According to ωB97M-V//ωB97X-D3(BJ), the gas-phase protolysis Ir(cod)Cp + N2H4 → Ir(NH2NH)(cod) + CpH (cod: 1,5-cyclooctadiene) (remark: this method missed its lab check on transition metals' reaction enthalpies) has a reaction enthalpy at 298 K of 149.6 kJ/mol, a Gibbs energy of reaction at 100 °C and 1 bar of 145.1 kJ/mol, a Gibbs energy of reaction at 200 °C and 1 bar of 143.6 kJ/mol, a Gibbs energy of reaction at 300 °C and 1 bar of 142.1 kJ/mol and a Gibbs energy of reaction at 400 °C and 1 bar of 140.5 kJ/mol. According to r2SCAN+rVV10, the etch step (*NH)2(*O)Si(OH) + H2O(g) + H2O(g) → (*NH)(*O)Si(OH)2 + *NH2 + H2O(g) (H2O breaking the Si-N back bond, with a second H2O as the proton's relay) on NH2/OH/NH-terminated a-Si2N2O (1.7, 3.4 and 3.4 groups/nm², respectively) (central Si with r(Si–O) = 1.62, 1.66 Å and r(Si–N) = 1.70, 1.73 Å before reaction, scissile bond 1.73 Å, A_cell = 1.18 nm²) (remark: one patch of a glass that a learned potential made; one site of one small amorphous model; the surface is metastable, as it has a lower form) has a zero-point correction to the activation barrier (from the adsorbed state) of -0.08 eV, a zero-point correction to the transition-state energy (relative to the separated reactants) of 0.14 eV and a zero-point correction to the co-adsorption energy of both molecules before reaction of 0.22 eV. At the r2SCAN ΔSCF on r2SCAN+rVV10 geometries level, a Cl atom (bonded to Si of the surface) of reacted SiH2Cl2 (split into ClH2Si (on N) and Cl (on Si)) on bare β-Si3N4(10-10) (coverage 0.76 per nm²) (remark: its lab check passed, but had no case like this; other products may be lower) shows a core-level Cl 2p3/2 binding energy (from the vacuum level of the adsorbate-free surface, calibrated to one measured line) of 205.38 eV. At the DD-r2SCAN level, the hydrogen-tin pair (H_i–Sn_In) in ZB indium monophosphide (most favourable atomic arrangement for each defect charge) shows a relaxation volume (charge 0) of 9.1 Å³, a slope of the formation energy with tensile biaxial strain in the (001) plane (charge 0) of -37 meV/%, a slope of the formation energy with tensile strain under uniaxial stress along [110] (charge 0, minimum over orientations) of -39 meV/% and a slope of the formation energy with tensile strain under uniaxial stress along [110] (charge 0, maximum over orientations) of 3 meV/%. According to HSE06-D3(BJ)//r2SCAN+rVV10, the reaction La* + Cl* + H2O(g) → La(OH)* + HCl(g) at a top La atom (originally bonded to 8 Cl) on (10-10)-oriented LaCl3 surface (1.96 nm^2 surface supercell) (remark: not checked against measurements) has a reaction energy of the ligand's uptake of 0.49 eV. According to rev-vdW-DF2, inward transport of atomic phosphorus at the IrSi (011) facet terminated by silicon (b < a < c setting, P coverage 1.3 nm⁻², lowest-energy site ≤ 2.15 Å deep → lowest-energy site 2.15–4.3 Å deep) (remark: not checked against measurements; a host atom moved far off its site; metastable, as a structure with a displaced host atom lies over 1 eV lower; a whole plane shifted sideways, so it may depend on the slab's size; the saddle leads to a state with a displaced host atom; not the effective barrier, as the route passes a lower minimum that would trap the atom) has an energy of the saddle point relative to the starting site (without zero-point energy) of 1.40 eV. According to DFT (PBEsol), interstitial H at the coincident interface between θ-phase CuAl2(001) with Al termination and WC-prototype TaN(0001) with Ta termination (area per solute 1.08 nm², supercell with 3:15 surface cells, rotation angle 15°, in-plane strains in TaN of 0.1% and -3.7%) (remark: the same calculation in r2SCAN missed its lab check; an idealized interface, with no sites tried inside the TaN; the conductor would break within itself first; the fracture surfaces are metastable) has a Rice-Wang change in the work of separation per solute atom (negative if embrittling) (solute on the CuAl2 fracture surface) of -0.21 eV. At the PBEsol on r2SCAN+rVV10 geometries level, La substituting for Hf paired with an O vacancy at the 180° domain wall on (100) in polar orthorhombic (Pca2₁) HfO2 (tetragonal component reversed, polar layers kept in register, charge +1, sites (0, 0, 0) and (-0.25, -0.25, 0.25) in fractional coordinates of the non-polar parent cell, O site coordination 3, 51 Å² of wall for each defect) (remark: not checked against measurements; uncorrected for its images' field, which can attract the wall) shows a size of its energy difference between the two domains of 0.001 eV. According to r2SCAN+rVV10 on r2SCAN geometries, one impact of a neutral 15 eV Ar atom on clean Si0.5Ge0.5(100) with the p(2×2) buckled-dimer reconstruction (incident along the surface normal, impact point 0.1 Å from the centre of the widest gap among the topmost atoms, path 0.51 Å from Ge at 2.9 Å below the top and 1.52 Å from Ge at 4.3 Å below the top, substrate at 0 K, snapshot at maximum force on the projectile) (remark: not checked against measurements; one trajectory, not a mean) has a potential energy (relative to the slab at rest and the projectile far away) of 9.83 eV. According to DD-PBE0 on HSE06 geometries, the magnesium-chlorine pair (Mg_Zr–Cl_O) in m-zirconium oxide (charge -2, spin 1/2, on the O site with 3 Zr at a mean 2.09 Å, about C1 symmetry, nucleus: Zr with 7 O at 2.05 to 2.29 Å, 3.29 Å from the atom with the most spin) has a net spin on the atom (in its Voronoi cell) of 0.038 electrons. At the r2SCAN+rVV10 level, the ligand transfer F* + TiCl4 → Cl* + TiFCl3, which hands Cl to a top Zr atom (originally bonded to 6 F) on amorphous form of ZrF4 (1.39 nm^2 surface supercell) (remark: one site of one small amorphous model) shows a zero-point correction to the activation barrier (from the adsorbed state) of -0.01 eV, a zero-point correction to the transition-state energy (relative to the separated reactants) of 0.03 eV, a zero-point correction to the adsorption energy before reaction of 0.04 eV and a zero-point correction to the reaction energy (from the separated reactants to the separated products) of 0.00 eV. According to DFT (r2SCAN), A1 (fcc) Cu as an ideal crystal (minimal cell that admits no slip, under tension along the (117) plane normal at 0 K, no transverse strain or shear, positive stress means tension) has a normal stress (at 0% strain) of 0.0 GPa, a normal stress (at 3% strain) of 5.4 GPa, a normal stress (at 6% strain) of 10.1 GPa, a normal stress (at 9% strain) of 14.1 GPa, a normal stress (at 12% strain) of 17.2 GPa and a normal stress (at 15% strain) of 19.9 GPa. According to r2SCAN+rVV10, a free-standing (001) film of 10 cation layers cut from rutile (P42/mnm) TiO2 (2×2 cell, with 2 × (O replaced by 2 Cl) on each face per 84 Å² cell) (remark: not checked against measurements; the k-mesh can miss a band edge) has an electron affinity (from the bulk band edge, mean of both faces) of 5.91 eV. According to hybrid DFT (HSE06), O-site N near the a-Al2O3/a-InGa3Zn2O8 interface (site with 2 Ga and 2 Zn neighbors in amorphous InGa3Zn2O8, 2.5 Å away from interface 1) (remark: one site in one model) has a net spin moment (charge state 0) of 1 μB, a length of the N atom's shortest bond, to Ga (charge state 0) of 1.890 Å, an intrinsic atomic orbital (IAO) charge of the N atom (charge state 0) of -0.78 e and a largest Hirshfeld spin of one atom, on N (charge state 0) of 0.78 μB. According to r2SCAN+rVV10, the etch step *GaF + *NH + HF(g) + H2O(g) → *GaF-F + *NH-H + H2O(g) (HF splitting its H-F bond over GaF and NH, with H2O as the proton's relay) on GaN(10-10) surface with one terminal Ga-F bond per top-layer Ga and one terminal N-H bond per top-layer N (supercell cross-section 0.99 nm²) has a highest occupied level of the slab (before the step, relative to vacuum) of -8.09 eV, a lowest unoccupied level of the slab (before the step, relative to vacuum) of -5.19 eV, a highest occupied level of the slab (after the step, with any gaseous product gone, relative to vacuum) of -8.35 eV and a lowest unoccupied level of the slab (after the step, with any gaseous product gone, relative to vacuum) of -5.45 eV. According to rev-vdW-DF2, a vacancy of Sn beside an adatom of H in free-standing monolayer 1T-SnS2 (remark: such values missed their lab check) has a transition level above valence band (-1/-2) of 2.46 eV, a transition level below conduction band (-1/-2) of -0.97 eV and a transition level relative to the vacuum level (-1/-2) of -4.49 eV.